DFT results

According to PBEsol, InGa3Al4N8 (space group Cm) has a theoretical Eg^dir of 2.060 eV.